Calculated properties

| Crystal | Space group | System | Method | Remark | Result |
|---|---|---|---|---|---|
| Al4NAs3 | Amm2 | +0.5% biaxial strain in the (001) plane | r2SCAN+D4 | doubtful: the average over energy may be far from the value at the Fermi level itself, and can even change the other way | DOS near E$_F$ (about ±0.2 eV) 0.078 states/eV per atom |
| W-Ir-Pt compound W$_2$IrPt | Pmmm | - | r2SCAN+rVV10 | - | DOS near E$_F$ (about ±0.2 eV) 0.522 states/eV per atom; mean Fermi speed 5.063 10⁵ m/s |
| Y2Ag2ZnHgGa4 | C222 | - | PBEsol | - | DOS near E$_F$ (about ±0.2 eV) 0.342 states/eV per atom |
| Nb-Zn compound NbZn | P2$_1$/m | using the MoZn cell parameters | optB88-vdW | - | DOS near E$_F$ (about ±0.2 eV) 0.615 states/eV per atom |
| Ir-Pd-Cu-Al compound IrPdCuAl | F-43m | under uniaxial strain of -1% in the [110] direction | LAK | - | DOS near E$_F$ (about ±0.2 eV) 0.351 states/eV per atom; mean Fermi speed 5.848 10⁵ m/s |
| lanthanum silver silicide (LaAgSi) | I-4m2 | - | r2SCAN+D4 | - | DOS near E$_F$ (about ±0.2 eV) 0.661 states/eV per atom |
| Sr-Mg-Pd compound SrMgPd$_6$ | P4/mmm | - | PBEsol | - | DOS near E$_F$ (about ±0.2 eV) 0.930 states/eV per atom; shear modulus (VRH average) 35.07 GPa; Young's modulus (Voigt–Reuss–Hill average) 95.93 GPa; elastic tensor component C$_{11}$ 146.2 GPa; elastic tensor component C$_{12}$ 105.1 GPa; elastic tensor component C$_{13}$ 110.2 GPa |
| Li-Zn compound Li$_2$Zn | Cmcm | - | PBEsol | - | DOS near E$_F$ (about ±0.2 eV) 0.394 states/eV per atom |
| Ru-Zn compound Ru$_3$Zn | P-6m2 | - | HSE12 | - | DOS near E$_F$ (about ±0.2 eV) 0.367 states/eV per atom; mean Fermi speed 7.591 10⁵ m/s |
| strontium silver phosphide (SrAgP) | P-6m2 | - | PBEsol | - | DOS near E$_F$ (about ±0.2 eV) 0.202 states/eV per atom; mean Fermi speed 3.586 10⁵ m/s; shear modulus (VRH average) 35.63 GPa; Young's modulus (Voigt–Reuss–Hill average) 90.16 GPa; elastic tensor component C$_{11}$ 140.8 GPa; elastic tensor component C$_{12}$ 59.89 GPa |
| Ti-Nb-Pt compound TiNbPt$_6$ | P4/mmm | - | OFR2 | - | DOS near E$_F$ (about ±0.2 eV) 1.048 states/eV per atom |
| zirconium tantalum silicide (ZrTaSi) | I4/mmm | under +4.5% shear between [001] and [100] | PBEsol | - | DOS near E$_F$ (about ±0.2 eV) 0.503 states/eV per atom; total energy per atom referenced to zero strain 9.737 meV/atom; τ$_{shear}$ 3.902 GPa |
| calcium chromium manganese phosphide (CaCrMnP$_2$) | I-4m2 | (100) plane strained biaxially by +3% | vdW-DF2 | - | DOS near E$_F$ (about ±0.2 eV) 0.527 states/eV per atom; degree of spin polarisation around E$_F$ -9.59 %; largest on-site spin moment 1.804 μB |
| ZrHf2W | P4/mmm | - | HSE06 | - | DOS near E$_F$ (about ±0.2 eV) 1.147 states/eV per atom; mean Fermi speed 4.129 10⁵ m/s |
| Sc-Ag-Zn-Al compound ScAgZnAl | F-43m | - | SCAN | - | DOS near E$_F$ (about ±0.2 eV) 0.279 states/eV per atom; mean Fermi speed 8.638 10⁵ m/s |
| titanium zirconium nitride (Ti$_4$ZrN$_4$) | I4/m | - | WC | - | DOS near E$_F$ (about ±0.2 eV) 0.476 states/eV per atom |
| barium iron oxide (BaFeO$_3$) | Pm-3m | (001) plane strained biaxially by -2.25% | PBEsol | - | DOS near E$_F$ (about ±0.2 eV) 0.227 states/eV per atom; degree of spin polarisation around E$_F$ -25.61 %; largest on-site spin moment 2.700 μB; total energy per atom referenced to zero strain 11.94 meV/atom; mean biaxial stress (tension positive) -7.544 GPa |
| magnesium platinum silver germanide (Mg$_4$PtAgGe$_2$) | P-6m2 | - | BEEF-vdW | - | DOS near E$_F$ (about ±0.2 eV) 0.372 states/eV per atom |
| ruthenium palladium arsenide (RuPdAs) | F-43m | - | LDA (VWN) | - | DOS near E$_F$ (about ±0.2 eV) 0.470 states/eV per atom; mean Fermi speed 6.138 10⁵ m/s |
| lanthanum nickel palladium arsenide (LaNiPdAs$_2$) | I-4m2 | (110) plane strained biaxially by +1% | rMS-RPBEl | - | DOS near E$_F$ (about ±0.2 eV) 0.407 states/eV per atom; total energy per atom referenced to zero strain 1.574 meV/atom; mean biaxial stress (tension positive) 1.359 GPa |
| HfVS2Te2 | P-6m2 | - | rVV10 | - | DOS near E$_F$ (about ±0.2 eV) 0.473 states/eV per atom; degree of spin polarisation around E$_F$ 9.30 %; shear modulus (VRH average) 16.82 GPa; Young's modulus (Voigt–Reuss–Hill average) 44.17 GPa; elastic tensor component C$_{11}$ 109.3 GPa; elastic tensor component C$_{12}$ 43.33 GPa |
| Sc-Pt-Sn compound ScPt$_2$Sn | P4/mmm | - | r²SCAN | - | DOS near E$_F$ (about ±0.2 eV) 0.472 states/eV per atom; mean Fermi speed 5.931 10⁵ m/s; ħω_p (directional average) 5.895 eV; ab-plane unscreened plasma frequency 4.917 eV; intraband plasma frequency ω$_p$ (E ∥ c) 7.477 eV; ⟨ρλ⟩ (orientational average) 10.56 10⁻¹⁶ Ω m² |
| La-Ni-Ag compound La$_2$NiAg | R3m | - | HSE06 | - | DOS near E$_F$ (about ±0.2 eV) 0.717 states/eV per atom; mean Fermi speed 3.666 10⁵ m/s |
| V-Co compound VCo$_2$ | Immm | - | WC | - | DOS near E$_F$ (about ±0.2 eV) 1.451 states/eV per atom; mean Fermi speed 2.411 10⁵ m/s; degree of spin polarisation around E$_F$ -39.73 %; largest on-site spin moment 0.926 μB |